Simulation summary

crystal & symmetry & functional & V/N [Å³ per atom] \\
\hline
LiReN2 & P6_3/mmc, #194 & r²SCAN & 9.2 \\